{"compound": "amorphous Ga-Zn-O with Ga:Zn = 5:1", "system": "O atom (neighbours Ga at 1.84 Å (which has 4 O), Ga at 1.88 Å (4 O), Ga at 1.90 Å (5 O); 2.46 Å from the defect) at interstitial H (charge -1; as H on metal; nearest metals Ga at 1.6 Å, Ga at 2.1 Å, Ga at 3.0 Å, Ga at 3.1 Å and Zn at 3.3 Å)", "method": "DFT (r2SCAN)", "remark": "not checked against measurements; a learned potential made the glass; usually not the lowest form at this charge; includes a lasting rearrangement of the glass; without the cell's charged background, about 0.2 eV higher per unit of positive charge; with the core hole its sign may differ", "initial-state O 1s binding-energy shift (relative to its element's mean in the defect-free film) [eV]": -0.22, "initial-state O 1s binding-energy shift (relative to the same atom without the defect) [eV]": -0.79}